Crystal & Symmetry & System & Functional & Remark & Result \\
\hline
the gas-phase reaction [Lu(OMe)3]2 → 2 Lu(OMe)3 & - & - & a collision-limit estimate on ωB97M-V//PBE0-D3(BJ) & not checked against measurements & log10 of an upper bound on the high-pressure rate constant in s⁻¹ (200 °C) -11.6; log10 of an upper bound on the high-pressure rate constant in s⁻¹ (300 °C) -6.1; log10 of an upper bound on the high-pressure rate constant in s⁻¹ (400 °C) -2.3 \\
Ru substituting for Cu at the coincidence interface of Al-terminated θ-CuAl2(001) with TiN(001) & - & substituting for Cu 2.2 Å from the interface plane, one solute atom per 0.72 nm², matched at 1:4 surface cells, rotated by 0°, TiN strained by 0.3% and 0.3% & DFT-r2SCAN & not checked against measurements; an idealized interface, with no sites tried inside the TiN & segregation energy from a substitutional site in bulk CuAl2 (negative if bound) -0.92 eV \\
vacancy on the Ga site near the interface of SiO$_2$ and GaN (1$\bar{1}$00) & - & 0.6 Å into GaN from interface 2, local environment 3 N + 1 O & DFT-HSE06 & one site in one model; includes a wider rearrangement of the stack; the carrier is trapped on other atoms nearby; not converged with the cell's size; this method missed its lab check & transition level above valence band of GaN (+3/+1) 0.86 eV; transition level below conduction band of GaN (+3/+1) 2.35 eV; transition level above valence band of amorphous SiO2 (+3/+1) 2.13 eV; transition level below conduction band of amorphous SiO2 (+3/+1) 5.34 eV; transition level above valence band of GaN (+1/0) 2.49 eV; transition level below conduction band of GaN (+1/0) 0.72 eV \\
Si$_3$H$_8$ adsorbed on Si-terminated NbSi$_2$(10$\bar{1}$2) precovered with 6.5 Br per nm² & - & slab area 1.53 × 10⁻¹⁴ cm² per cell & optB88-vdW//rev-vdW-DF2 & the same calculation in rev-vdW-DF2 missed its lab check on clean surfaces; the surface itself rearranges; an adsorbed state may be short-lived & adsorption energy (negative if bound) -0.58 eV \\
(2×1)-reconstructed Si(100) surface with one H per dimer atom, of which 6.8 per nm² are then replaced with I & - & recoil ejection of SiI from the surface, kick along the outward normal to the group SiI as a whole, which has 3 Si-Si bonds to the surface and whose Si lies 2.45 Å below the highest atom, 1.18 nm² cell at 0 K, one trajectory after a recoil of 27.43 eV, the departing fragment being the kicked atoms with any ligands that hung on them, less any that have broken away & r²SCAN molecular dynamics & - & kinetic energy of the departing fragment along the normal (at 9.01 fs) 26.52 eV; kinetic energy of the departing fragment along the normal (at 18.32 fs) 24.49 eV; kinetic energy of the departing fragment along the normal (at 27.76 fs) 22.55 eV; kinetic energy of the departing fragment along the normal (at 37.35 fs) 21.46 eV; kinetic energy of the departing fragment along the normal (at 47.11 fs) 20.65 eV; kinetic energy of the departing fragment along the normal (at 57.09 fs) 19.88 eV \\
TS2 (Ge–Si hydrolysis by H2O, SiGe model cluster Ge(SiH$_3$)(OH)$_2$-SiH$_3$, aqueous phase) & - & 2 further explicit waters, in pure water, direct path with no adduct; at this point: 2 H transfers & B3LYP-D4/C-PCM & - & Ge-Si distance (bond to the leaving group) 4.027 Å; magnitude of the imaginary frequency 651 cm-1 \\
a free-standing (110) film of 6 cation layers cut from rutile (P42/mnm) TiO2 & - & 2×1 cell, bare, doped with 2 Gd for Ti and 1 O vacancy per 38 Å² cell, dopants in the second cation layer & LDA on r²SCAN+rVV10 geometries & the same calculation in r2SCAN+rVV10 missed its lab check & segregation energy from the film's middle (negative if favorable) -0.214 eV per Gd \\
iridium & Fm$\bar{3}$m & random distribution of F on the Ir sublattice, 2.9 for every 100 atomic sites of the perfect crystal & DFT-PBEsol & many defects may have changed form on relaxing; not fully relaxed & shortest distance from F to the nearest F 2.17 Å; shortest distance from F to the nearest Ir 2.07 Å; shortest distance from Ir to the nearest Ir 2.58 Å \\
alpha-alumina & R$\bar{3}$c & $\mathrm{Ga_{Al}}$–$\mathrm{v_{Al}}$ complex, charge 0, spin 3/2, about C1 symmetry, nucleus: Ga with 6 O at 1.87 to 2.06 Å, part of the defect, 2.03 Å from the atom with the most spin & DFT-HSE06 & a state with opposed spins is lower; the ground state is unsure & quadrupole coupling eQVzz/h of ⁶⁹Ga 13.7 MHz; field-gradient asymmetry η 0.26; net spin on the atom (in its Voronoi cell) -0.006 electrons; net s spin on the atom (in its PAW sphere) -0.005 electrons; net p spin on the atom (in its PAW sphere) -0.007 electrons; net d spin on the atom (in its PAW sphere) 0.003 electrons \\
N at the Cu(001)/TiN(001) coincidence interface & - & preferred interstitial site, one solute in every 0.83 nm², 13:9 surface cells coincident, 33.7° twist, TiN lattice strained by 1.5% and 1.5% & DFT-r2SCAN & not checked against measurements; an idealized interface, with no sites tried inside the TiN & segregation energy from an interstitial site in bulk Cu (negative if bound) -1.80 eV \\
α-cristobalite SiO$_2$(101) with a single-silanol density of 4.9 nm⁻² & - & band of the rock of CH3 bonded to N (mixed with the bend of OH bonded to Si; the higher in wavenumber of 2 such; one mode per cell) at the reacting site after the step O-HfCl3* + MeNH2 → O-HfCl2(NHMe)* + HCl (earlier: HfCl4 binds at O-H and loses Cl as HCl), computational cell 1.6 nm² in area & rev-vdW-DF2 & not checked against measurements; the product may have lower forms & infrared intensity (per cell, field normal to the surface) 0.0 km/mol \\
low-density a-InGaZnO$_4$ model with ρ = 5.24 g·cm⁻³ & - & O atom (neighbours Ga at 1.92 Å (which has 3 O), Zn at 1.93 Å (3 O), Zn at 1.94 Å (4 O), Zn at 2.08 Å (4 O); 2.83 Å from the defect) at an O vacancy (charge 0; the missing O was bonded to 2 Ga and 1 Zn; nearest metals Ga at 1.5 Å, Ga at 1.6 Å, Zn at 1.9 Å, Zn at 3.1 Å and Ga at 3.7 Å), 1 eV line broadening, absolute energy scale set by the measured peak of ZnO & r²SCAN with a full core hole & such values missed their lab check; a learned potential made the glass & onset of the O K-edge absorption (where the cross-section reaches 0.25 Mb) 532.34 eV; centroid of the O K-edge absorption (over 528 to 548 eV) 538.90 eV; peak energy of the O K-edge absorption (1st of 4 peaks) 534.7 eV; peak energy of the O K-edge absorption (2nd of 4 peaks) 536.9 eV; peak energy of the O K-edge absorption (3rd of 4 peaks) 540.1 eV; peak energy of the O K-edge absorption (4th of 4 peaks) 545.4 eV \\
β-Si3N4(0001) with 6.0 NH2 and 6.0 NH per nm² & - & etch step (*N)2SiF2 + PF3(g) → (*N)SiF3 + *N(PF2) (PF3 breaking the Si-N back bond; once the site has reacted with 1 HF; the site also has a dative bond to *NH2), 1.50 nm² cell & r²SCAN+rVV10 & - & zero-point correction to the adsorption energy before reaction 0.01 eV \\
P vacancy near the Al$_2$O$_3$/InP(001) (In-terminated) interface & - & depth 2.0 Å in InP from interface 1, upper cation-terminated InP(001)/Al$_2$O$_3$ interface & DFT-HSE06 & one site in one model; includes a wider rearrangement of the stack; this method missed its lab check & transition level above valence band of InP (+1/0) 1.20 eV; transition level above valence band of InP (0/-1) 1.26 eV \\
ditantalum nitride & P$\bar{3}$1m & $\mathrm{He_{i}}$, lowest-energy site, He coordinated by 3 Ta and 3 N & DFT-r2SCAN & - & vibrational energy ħω of He in the fixed host (lowest of three modes) 57 meV; vibrational energy ħω of He in the fixed host (middle of three modes) 71 meV; vibrational energy ħω of He in the fixed host (highest of three modes) 76 meV \\
C diffusion along the coincidence-site-lattice interface between Ir(111) and Ta-terminated WC-structured TaN(0001) & - & domain-matched at 16:13 surface unit cells, 13.9° twist, TaN carrying strains of 2.7% and 2.7% & DFT-PBEsol & the same calculation in r2SCAN missed its lab check; an idealized interface & energy of the substitutional C above the most stable state of C there 1.97 eV; energy of the interstitial C above the most stable state of C there 0.00 eV \\